Crystal & Space group & Case & Method & Remark & Result \\
\hline
SiH$_{4}$* dissociation to SiH$_{3}$* + H* on O/Ru(10$\bar{1}$5) with 8.9 O atoms/nm² & - & slab cell with a surface area of 1.35 nm² & harmonic transition-state theory on RPBE//rev-vdW-DF2 & the layer rearranges into a higher form than its reference, and a lower one may exist; it may split as it lands; the search may have missed a lower arrangement of the layer; the saddle is mainly another motion than the bond's breaking & log10 of the forward rate constant in s⁻¹ (200 °C) 10.2; log10 of the forward rate constant in s⁻¹ (300 °C) 10.5; log10 of the forward rate constant in s⁻¹ (400 °C) 10.8 \\
monoclinic HfO2 & P21/c & S on O's site next to W on Hf's site, charge +1, spin 1/2, on the O site with 4 Hf at a mean 2.20 Å, about C1 symmetry, nucleus: O with 1 W at 1.95 Å and 2 Hf at 2.10 Å, 1.95 Å from the atom with the most spin & HSE & - & principal ¹⁷O hyperfine value (smallest in size) 4.51 MHz; principal ¹⁷O hyperfine value (middle in size) 6.62 MHz; principal ¹⁷O hyperfine value (largest in size) -11.0 MHz; core-polarization part of the isotropic ¹⁷O hyperfine coupling 2.44 MHz \\
cubic diamond (carbon) & - & $\mathrm{Mg_{C}}$-$\mathrm{Be_{C}}$ pair, charge -1, spin 1/2, about Cs symmetry, nucleus: C with 3 C at 1.49 to 1.50 Å and 1 Mg at 2.01 Å, with the most spin & r2SCAN on HSE06 geometries & in a test radical the isotropic part was over 25% off the all-electron value & isotropic ¹³C hyperfine coupling a 135 MHz; axial ¹³C hyperfine coupling b (A∥ = a + 2b) 53.8 MHz \\
α-cristobalite SiO2(101) with 4.9 single silanols per nm² & - & band of the Al-O stretch of O bonded to Al and Hf (mixed with the Hf-O stretch of OH bonded to Hf; one mode per cell) at the reacting site after the step Hf-O-H* + AlMe3 → Hf-O-AlMe2* + CH4 (earlier: HfCl4 binds at O-H and loses Cl as HCl, then H2O replaces the grafted group's Cl with OH, releasing HCl (three times)), 1.6 nm² cell & r2SCAN+rVV10 & not checked against measurements; the product may have lower forms; less sure, as it couples to atoms that were held & infrared intensity (per cell, field normal to the surface) 0.7 km/mol \\
Br-terminated Si(100)-(2×1) (one Br per dimer atom) & - & one impact of a neutral 25 eV Ar atom, incident along the normal, aimed at a point 0.1 Å from the middle of the widest gap between the top atoms, on a line that passes 1.90 Å from Si 1.2 Å below the top and 0.15 Å from Si 2.5 Å below the top, slab at 0 K, at maximum force on the projectile & r2SCAN molecular dynamics & one trajectory, not a mean & force on the projectile 25.4 eV/Å; distance from the projectile to the nearest Si atom 1.62 Å; kinetic energy of the projectile 4.53 eV \\
reaction Rh(EtCp)(cod)* → Rh(cyclo[CH2CH2CHCHCH2CHCHCH])(EtCp)* + H* on Rh(111) precovered with 7.6 O per nm² & - & 1.57 nm² cell, cod: 1,5-cyclooctadiene & harmonic transition-state theory on rev-vdW-DF2 & this method missed its lab check on clean surfaces' barriers; includes a transfer of charge that depends on the cell, and is probably overstated; the layer has a lower arrangement that the search missed; the layer rearranges into a higher form than its reference, and a lower one may exist; the search may have missed a lower arrangement of the layer; may be too fast, as any rise to the separated fragments isn't counted & log10 of the forward rate constant in s⁻¹ (200 °C) 4.6; log10 of the forward rate constant in s⁻¹ (300 °C) 5.9; log10 of the forward rate constant in s⁻¹ (400 °C) 6.9 \\
tetragonal PbTiO3 & P4mm & Sc on Pb's site, with the pure elements as reservoirs & rev-vdW-DF2 with HSE06 band edges & not checked against measurements & formation energy with Fermi level in mid gap -4.74 eV; most stable charge with Fermi level in mid gap 1 e \\
C interstitial near the interface of SiO$_{2}$ on both c-plane faces of 4H-SiC (model no. 3) & - & 1.9 Å into the 4H-SiC from interface 1 (4H-SiC Si face (0001) against SiO$_{2}$), q=+2 bonding 1 C + 2 Si, q=-2 bonding 4 Si & HSE & one site in one model; its depth differs with its charge & net spin moment (charge state +1) 1 μB; length of the C atom's shortest bond, to C (charge state +1) 1.307 Å; intrinsic atomic orbital (IAO) charge of the C atom (charge state +1) -0.54 e; largest Hirshfeld spin of one atom, on C (charge state +1) 0.43 μB \\
HI adsorbed on Ir(111) precovered with 5.8 I per nm² & - & 1.03 nm² cell & rev-vdW-DF2 & - & shortest bond from adsorbate H to surface Ir 1.71 Å; I-H bond length within the adsorbate 2.10 Å \\
gallium nitride & P6$_{3}$mc & N PKA, WZ, PKA coordinated by 4 Ga, 192 atoms, 0 K, [0.19 0.81 -1 0.17] recoil, 14° to a PKA→bonded neighbor vector, impact parameter b = 0.5 Å for Ga 1.9 Å downrange, single run, E$_{PKA}$ = 20.6 eV & r2SCAN molecular dynamics & - & potential energy over the perfect crystal's (at 2.67 fs) 3.15 eV; potential energy over the perfect crystal's (at 4.02 fs) 8.56 eV; potential energy over the perfect crystal's (at 5.44 fs) 14.93 eV; potential energy over the perfect crystal's (at 8.08 fs) 10.57 eV; potential energy over the perfect crystal's (at 11.95 fs) 2.84 eV; potential energy over the perfect crystal's (at 17.55 fs) 6.94 eV \\
cubic Y2O3 & Ia-3 & Ni on Y's site, charge 0, spin 1/2, on the Y site with 6 O at a mean 2.28 Å, about Ci symmetry, nucleus: O with 1 Ni at 2.00 Å and 3 Y at 2.32 to 2.37 Å, 2.0 Å from the atom with the most spin, mean of 2 alike & r2SCAN on HSE06 geometries & in a test radical the isotropic part was over 25% off the all-electron value & isotropic ¹⁷O hyperfine coupling a -2.35 MHz; axial ¹⁷O hyperfine coupling b (A∥ = a + 2b) 5.86 MHz \\
luzonite-type Ga$_{0.75}$Al$_{0.25}$As & - & $\mathrm{Au_{Al}}$ center, chemically ordered alloy & r2SCAN with HSE06 band edges & - & zero phonon line (hole capture at charge -2) 0.87 eV; relaxation energy (hole capture at charge -2) 0.14 eV; mean phonon energy (hole capture at charge -2) 19 meV; lower bound on the Huang Rhys factor (hole capture at charge -2) 7.2; classical barrier to nonradiative capture (hole capture at charge -2) 0.95 eV; emission width at 300 K (hole capture at charge -2) 0.20 eV \\